Simulation summary

Crystal  Case  Theory  Remark  Result
bare Cu(111)  reaction Zr(NMe2)4 → C8H23N4Zr* + H* (by C-H scission; Zr(NMe2)4 = tetrakis(dimethylamido)zirconium), 0.88 nm² cell, gas at 10 Pa  transition-state theory on r²SCAN+rVV10  this method missed its lab check on sticking probabilities; crowded by its periodic images; with estimated vibrations  Arrhenius Ea of the reaction from the adsorbed state at 250 °C 0.72 eV; log10 of the prefactor of the reaction from the adsorbed state in s⁻¹ at 250 °C 14.3; log10(k/s⁻¹) from the adsorbed state at 250 °C 7.3; decadic logarithm of the reverse reaction rate constant, k in s⁻¹, at 250 °C 11.4; decadic logarithm of the reaction probability per incident molecule at 250 °C 0.0
bare Ru(0001)  reaction Ru(EtCp)2 → C14H17Ru* + H* (by C-H scission; Ru(EtCp)2 = bis(ethylcyclopentadienyl)ruthenium) at a full inhibitor layer of methanesulfonic acid (bound by MeSO3H → CH3SO3* + ½ H2; 5.7 per nm²), 1.57 nm² cell, gas at 10 Pa  transition-state theory on r²SCAN+rVV10  not checked against measurements; an inhibitor lifts off the surface, over an unknown barrier; includes a rearrangement of the surface; the inhibitors move aside, over an unknown barrier; with estimated vibrations  Arrhenius Ea of the reaction from the adsorbed state at 250 °C 2.09 eV; log10 of the prefactor of the reaction from the adsorbed state in s⁻¹ at 250 °C 12.8; log10(k/s⁻¹) from the adsorbed state at 250 °C -7.3; decadic logarithm of the reverse reaction rate constant, k in s⁻¹, at 250 °C 6.6; decadic logarithm of the reaction probability per incident molecule at 250 °C -18.5
amorphous SiO₂ with 4.1×10¹⁴ OH/cm²  reaction O-H* + RuO4 → O-RuO3(OH)* at a full inhibitor layer of CF3COOH (bound by CF3COOH + OH* → C2O2F3* + H2O; 3.4 per nm²), less one molecule per cell,, at a gas pressure of 10 Pa, in a 1.45 nm² simulation cell  transition-state theory on optB88-vdW//r²SCAN+rVV10  not checked against measurements; one patch of a glass that a learned potential made; the slab has a lower form; with estimated vibrations  Arrhenius Ea of the reaction from the adsorbed state at 250 °C 1.09 eV; log10(k/s⁻¹) from the adsorbed state at 250 °C 0.7; decadic logarithm of the reverse reaction rate constant, k in s⁻¹, at 250 °C 11.9; base-10 logarithm of the per-site forward rate in s⁻¹ at 250 °C, assuming no reverse reaction -6.5
W(110)-(2×1)-O (0.5 ML, threefold hollow sites)  reaction Hf(NMe2)4 → C8H23HfN4* + H* (by C-H scission, on the surface's metal atoms; Hf(NMe2)4 = tetrakis(dimethylamido)hafnium), at a gas pressure of 10 Pa, in a 1.13 nm² simulation cell  transition-state theory on optB88-vdW//r²SCAN+rVV10  r2SCAN+rVV10 missed its lab check on sticking probabilities; the adsorbed molecule has a nearly broken bond; with estimated vibrations  Arrhenius Ea of the reaction from the adsorbed state at 250 °C 0.53 eV; log10(k/s⁻¹) from the adsorbed state at 250 °C 8.0
(0001)-oriented 4H-SiC whose topmost Si atoms each carry one OH  reaction OH* + aniline → NHPh* + H2O, at a gas pressure of 10 Pa, in a 0.98 nm² simulation cell  transition-state theory on rev-vdW-DF2//r²SCAN+rVV10  this method missed its lab check on sticking probabilities; a higher saddle may lie on the way; an unconfirmed saddle; on the hexagonally stacked one of this polytype's two terraces; with estimated vibrations  Arrhenius Ea of the reaction from the adsorbed state at 250 °C 3.25 eV; log10(k/s⁻¹) from the adsorbed state at 250 °C -18.6; decadic logarithm of the reverse reaction rate constant, k in s⁻¹, at 250 °C -5.5; decadic logarithm of the reaction probability per incident molecule at 250 °C -31.3
amorphous Al₂O₃ with 7.2×10¹⁴ OH/cm²  reaction Mo(CO)6 → Mo(CO)5* + CO at a full inhibitor layer of butyl(dimethylamino)dimethylsilane (bound by SiMe2(nBu)(NMe2) + H* → SiC6H15* + C2H7N; 2.7 per nm²), at a gas pressure of 10 Pa, in a 1.11 nm² simulation cell  transition-state theory on r²SCAN+rVV10  not checked against measurements; from a constrained structure, not a true saddle; one patch of a glass that a learned potential made; the slab has a lower form; with estimated vibrations  Arrhenius Ea of the reaction from the adsorbed state at 250 °C 5.76 eV; log10 of the prefactor of the reaction from the adsorbed state in s⁻¹ at 250 °C 12.3; log10(k/s⁻¹) from the adsorbed state at 250 °C -43.3; decadic logarithm of the reaction probability per incident molecule at 250 °C -56.1
amorphous WO₃ slab with a surface OH density of 4.1 per nm², modeling the native oxide on tungsten  reaction O-H* + HfCl4 → O-HfCl3* + HCl, at a gas pressure of 10 Pa, in a 1.46 nm² simulation cell  transition-state theory on rev-vdW-DF2//r²SCAN+rVV10  this method missed its lab check on sticking probabilities; one patch of a glass that a learned potential made  Arrhenius Ea of the reaction from the adsorbed state at 250 °C 0.31 eV; log10(k/s⁻¹) from the adsorbed state at 250 °C 9.6; decadic logarithm of the reverse reaction rate constant, k in s⁻¹, at 250 °C 11.0; decadic logarithm of the reaction probability per incident molecule at 250 °C 0.0
amorphous Si₃N₄ film surface with NH₂ and NH site densities of 4.3 and 4.3 nm⁻², respectively  reaction [C2H3O2]* + Ru(tmm)(CO)3 → [C2H3O2]Ru(tmm)(CO)2* + CO (Ru(tmm)(CO)3 = tricarbonyl(trimethylenemethane)ruthenium) at a full inhibitor layer of acetic acid (bound by AcOH + NH2* → C2H3O2* + NH3; 4.3 per nm²), at a gas pressure of 10 Pa, in a 1.16 nm² simulation cell  transition-state theory on HSE06-D3(BJ)//r²SCAN+rVV10  not checked against measurements; an unconfirmed saddle; its edge-sharing tetrahedra may be unusually reactive; one patch of a glass that a learned potential made; the slab has a lower form; with estimated vibrations  Arrhenius Ea of the reaction from the adsorbed state at 250 °C 2.00 eV; log10(k/s⁻¹) from the adsorbed state at 250 °C -5.8; decadic logarithm of the reverse reaction rate constant, k in s⁻¹, at 250 °C 7.6; decadic logarithm of the reaction probability per incident molecule at 250 °C -17.9
clean TiN (100) facet  reaction MoOF4 → MoOF3* + F* at a full inhibitor layer of acetylacetone (enol) (bound by Hacac → C5H7O2* + ½ H2; 3.4 per nm²), less one molecule per cell,, at a gas pressure of 10 Pa, in a 1.78 nm² simulation cell  transition-state theory on optB88-vdW//r²SCAN+rVV10  not checked against measurements; with estimated vibrations  Arrhenius Ea of the reaction from the adsorbed state at 400 °C 0.16 eV; log10(k/s⁻¹) from the adsorbed state at 400 °C 12.0; decadic logarithm of the reverse reaction rate constant, k in s⁻¹, at 400 °C -1.1
amorphous TiO₂ with 4.1×10¹⁴ OH/cm²  reaction O-H* + Mo(MeCp)(CO)2(NO) → O-Mo(CO)2(NO)* + MeCpH (Mo(MeCp)(CO)2(NO) = dicarbonyl(methylcyclopentadienyl)(nitrosyl)molybdenum), at a gas pressure of 10 Pa, in a 1.46 nm² simulation cell  transition-state theory on HSE06-D3(BJ)//r²SCAN+rVV10  r2SCAN+rVV10 missed its lab check on sticking probabilities; one patch of a glass that a learned potential made  Arrhenius Ea of the reaction from the adsorbed state at 250 °C 1.07 eV; log10(k/s⁻¹) from the adsorbed state at 250 °C 2.5; decadic logarithm of the reverse reaction rate constant, k in s⁻¹, at 250 °C 8.6; decadic logarithm of the reaction probability per incident molecule at 250 °C -6.3
amorphous HfO₂ with 6.7×10¹⁴ OH/cm²  reaction O-H* + HfCp(NMe2)3 → O-Hf(C5H5)(NMe2)2* + HNMe2 (HfCp(NMe2)3 = (cyclopentadienyl)tris(dimethylamido)hafnium) at a full inhibitor layer of methanethiol (bound by MeSH + OH* → CH3S* + H2O; 3.3 per nm²), less one molecule per cell,, at a gas pressure of 10 Pa, in a 1.19 nm² simulation cell  transition-state theory on r²SCAN+rVV10  not checked against measurements; one patch of a glass that a learned potential made; with estimated vibrations  Arrhenius Ea of the reaction from the adsorbed state at 250 °C 0.42 eV; log10 of the prefactor of the reaction from the adsorbed state in s⁻¹ at 250 °C 10.4; log10(k/s⁻¹) from the adsorbed state at 250 °C 6.4; decadic logarithm of the reaction probability per incident molecule at 250 °C -1.9
clean platinum (111) surface  reaction HfCl4 → HfCl3* + Cl* at a full inhibitor layer of bis(dimethylamino)dimethylsilane (bound by SiMe2(NMe2)2 → SiC6H17N2* + ½ H2; 1.2 per nm²), less one molecule per cell,, at a gas pressure of 10 Pa, in a 1.67 nm² simulation cell  transition-state theory on optB88-vdW//r²SCAN+rVV10  not checked against measurements; an unconfirmed saddle; with estimated vibrations  Arrhenius Ea of the reaction from the adsorbed state at 250 °C 0.39 eV; log10(k/s⁻¹) from the adsorbed state at 250 °C 9.3; decadic logarithm of the reverse reaction rate constant, k in s⁻¹, at 250 °C 11.1; base-10 logarithm of the per-site forward rate in s⁻¹ at 250 °C, assuming no reverse reaction 4.1
clean C54-TiSi₂(001) surface  reaction [C6H6N]* + HfCl4 → Cl* + [C6H6N]HfCl3 at a full inhibitor layer of aniline (bound by aniline → C6H6N* + H*; 4.5 per nm²), less one molecule per cell,, at a gas pressure of 10 Pa, in a 1.57 nm² simulation cell  transition-state theory on rev-vdW-DF2//r²SCAN+rVV10  not checked against measurements; from a constrained structure, not a true saddle; the products lie above the transition state; the slab has a lower form; with estimated vibrations  Arrhenius Ea of the reaction from the adsorbed state at 250 °C 0.53 eV; log10(k/s⁻¹) from the adsorbed state at 250 °C 8.0; decadic logarithm of the reaction probability per incident molecule at 250 °C -5.3
hydroxylated monoclinic ZrO2(-111), with 4.5 bridging OH per nm²  reaction O-H* + Ru(EtCp)2 → O-Ru(EtCp)* + EtCpH (Ru(EtCp)2 = bis(ethylcyclopentadienyl)ruthenium) at a full inhibitor layer of butanal (bound by butanal + H* → C4H9O*; 3.0 per nm²), less one molecule per cell,, 1.33 nm² cell, gas at 10 Pa  transition-state theory on r²SCAN+rVV10  not checked against measurements; an unconfirmed saddle; with estimated vibrations  Arrhenius Ea of the reaction from the adsorbed state at 250 °C 2.42 eV; log10 of the prefactor of the reaction from the adsorbed state in s⁻¹ at 250 °C 12.5; log10(k/s⁻¹) from the adsorbed state at 250 °C -10.9; decadic logarithm of the reverse reaction rate constant, k in s⁻¹, at 250 °C 13.0; decadic logarithm of the reaction probability per incident molecule at 250 °C -19.2
Si(100)-(2×1):H with one H per dimer atom  reaction SiH3Me → SiH2Me* + H* (opening one of the surface's Si-Si bonds; SiH3Me = methylsilane), at a gas pressure of 10 Pa, in a 1.18 nm² simulation cell  transition-state theory on HSE06-D3(BJ)//r²SCAN+rVV10  r2SCAN+rVV10 missed its lab check on sticking probabilities  Arrhenius Ea of the reaction from the adsorbed state at 250 °C 2.19 eV; log10(k/s⁻¹) from the adsorbed state at 250 °C -8.2; decadic logarithm of the reverse reaction rate constant, k in s⁻¹, at 250 °C -7.9; decadic logarithm of the reaction probability per incident molecule at 250 °C -20.8
Cu₂O(100) model of the Cu native oxide, with 5.6 bridging OH sites per nm²  reaction O-H* + Hf(NMe2)4 → O-Hf(NMe2)3* + HNMe2 (Hf(NMe2)4 = tetrakis(dimethylamido)hafnium) at a full inhibitor layer of aniline (bound by aniline + OH* → C6H6N* + H2O; 4.2 per nm²), less one molecule per cell,, at a gas pressure of 10 Pa, in a 1.43 nm² simulation cell  transition-state theory on r²SCAN+rVV10  not checked against measurements; with estimated vibrations  Arrhenius Ea of the reaction from the adsorbed state at 250 °C 1.44 eV; log10 of the prefactor of the reaction from the adsorbed state in s⁻¹ at 250 °C 8.8; log10(k/s⁻¹) from the adsorbed state at 250 °C -5.1; decadic logarithm of the reverse reaction rate constant, k in s⁻¹, at 250 °C 8.1; decadic logarithm of the reaction probability per incident molecule at 250 °C -16.4